Task: estimate the r2SCAN meta-GGA result for silver thioaluminate (AgAlS2) in No. 156.
Answer: static dielectric constant 25.1